First-principles data

Within r2SCAN, barium cuprate in Cmcm is found to have a density ρ of 5.87 g/cm³ and an E<sub>coh</sub> per atom of 4.77 eV atom⁻¹. Within r2SCAN, GdVWO<sub>6</sub> in P2<sub>1</sub> is found to have a density ρ of 7.28 g/cm³ and an E<sub>coh</sub> per atom of 6.62 eV atom⁻¹. Within PBE0, Sr<sub>3</sub>Sm<sub>2</sub>Zr<sub>4</sub>F<sub>28</sub> in I-42m is found to have a density ρ of 4.38 g/cm³ and an E<sub>compound</sub> − E<sub>competing</sub> phases of 46 meV/atom. dipalladium silicide in Pnma was studied in r2SCAN, where its density ρ equals 9.39 g/cm³, its E<sub>compound</sub> − E<sub>competing</sub> phases equals -101 meV/atom, its E<sub>coh</sub> per atom equals 4.97 eV atom⁻¹ and its Fermi-level density of states equals 0.19 per eV per atom. Experimentally, Pd2Si (P-62m) has a density of 9.59 g/cm³. Within r2SCAN, Rb2Ti2O5 in C2/m is found to have a density ρ of 3.85 g/cm³, an E<sub>compound</sub> − E<sub>competing</sub> phases of -19 meV/atom and an E<sub>coh</sub> per atom of 5.69 eV atom⁻¹. Na2(HSO4)2·H2O in P1 was studied in r2SCAN+rVV10, where its density ρ equals 2.29 g/cm³, its E<sub>compound</sub> − E<sub>competing</sub> phases equals 42 meV/atom and its E<sub>coh</sub> per atom equals 4.06 eV atom⁻¹. vanadium oxide dichloride in Imm2 was studied in r2SCAN+U+rVV10, where its density ρ equals 3.07 g/cm³ and its E<sub>compound</sub> − E<sub>competing</sub> phases equals -46 meV/atom. In experiments on VOCl2 (Immm), the density is 2.88 g/cm³ (293 K, pycnometry). CsCu3OTe in P3m1 was studied in r2SCAN, where its density ρ equals 4.79 g/cm³, its E<sub>compound</sub> − E<sub>competing</sub> phases equals 154 meV/atom and its E<sub>coh</sub> per atom equals 3.44 eV atom⁻¹. Within r2SCAN, ScNi<sub>2</sub>CuAu<sub>2</sub> in Cm is found to have a density ρ of 11.83 g/cm³, an E<sub>compound</sub> − E<sub>competing</sub> phases of 74 meV/atom, an E<sub>coh</sub> per atom of 4.38 eV atom⁻¹ and a Fermi-level density of states of 0.39 per eV per atom. Pb<sub>2</sub>MnTiO<sub>6</sub> in I4mm was studied in r2SCAN, where its density ρ equals 8.64 g/cm³ and its E<sub>coh</sub> per atom equals 5.16 eV atom⁻¹. Li4Ni3O3F4 in I4/mmm was studied in r2SCAN+U, where its density ρ equals 4.49 g/cm³ and its E<sub>compound</sub> − E<sub>competing</sub> phases equals 32 meV/atom. Within PBE, Ba<sub>2</sub>PbO in I4/mcm is found to have a density ρ of 5.88 g/cm³, an E<sub>compound</sub> − E<sub>competing</sub> phases of 4 meV/atom, an E<sub>coh</sub> per atom of 4.01 eV atom⁻¹ and a Fermi-level density of states of 0.64 per eV per atom. Gd<sub>4</sub>N<sub>3</sub>H<sub>2</sub>F in R3m was studied in r2SCAN, where its density ρ equals 8.50 g/cm³, its E<sub>compound</sub> − E<sub>competing</sub> phases equals 61 meV/atom and its E<sub>coh</sub> per atom equals 5.38 eV atom⁻¹. Within r2SCAN, Fe<sub>9</sub>Ge<sub>3</sub>O<sub>16</sub> in C2 is found to have a density ρ of 5.54 g/cm³, an E<sub>coh</sub> per atom of 5.12 eV atom⁻¹ and a Fermi-level density of states of 0.081 per eV per atom. Within PBE, TmIr3B4 in P63/m is found to have a density ρ of 14.53 g/cm³, an E<sub>compound</sub> − E<sub>competing</sub> phases of 8 meV/atom and a Fermi-level density of states of 0.11 per eV per atom. Within PBE, cerium(III) vanadium(III) oxide in Pnma is found to have a density ρ of 6.62 g/cm³, an E<sub>compound</sub> − E<sub>competing</sub> phases of 4 meV/atom, an E<sub>coh</sub> per atom of 6.69 eV atom⁻¹ and a Fermi-level density of states of 0.75 per eV per atom. Experiment gives it a density of 6.69 g/cm³ (perovskite, from unit-cell volume).